| Formula | Symmetry | System | Functional | Mean atomic volume [Å³/atom] |
|---|---|---|---|---|
| Si5C3Ge2 | Cm | uniaxially strained by +1.2% along [001] | DFT-PBEsol | 13.9 |
| TiSiC2 | P63mc | - | PET-OMat-S (machine-learned potential) | 11.9 |